Simulation summary

Q: What does optB88-vdW//rev-vdW-DF2 give for CHCHCHCHCH* on Ru(10-11) (remark: the same calculation in rev-vdW-DF2 missed its lab check)?
A: The formation energy (reference species: CH<sub>4</sub>(g), H<sub>2</sub>(g)) is 3.48 eV.